Sc2CuAlO5 (P3m1), at the lattice parameters of Sc2CuGaO5; r²SCAN+rVV10; computed smallest direct gap 0.275 eV
Ga4N2PAs (P3m1), 20% unlike-species pairs, P3m1 ordering; DFT (r2SCAN); density of states within about 0.4 eV of the Fermi level 0.055 states/eV per atom; energy relative to the P3m1 order with 40% unlike pairs -23.03 meV/atom
Cu2MnSnS4 (Aem2); DFT-PBEsol; energy of formation -0.35 eV per atom
GeCl2Br2 (C2/c), external pressure of 6 GPa; HSE06+D3; computed band gap 4.44 eV